Computed values

gaseous PMe2(tBu)⁺, doublet, cation of: (tert-butyl)dimethylphosphine by ωB97X-D3(BJ) -> shortest center-to-ligand P-C distance 1.792 Å, largest P–C separation between centre and ligand 1.823 Å, narrowest C–P–C angle 110 deg, maximum C-P-C angle 114 deg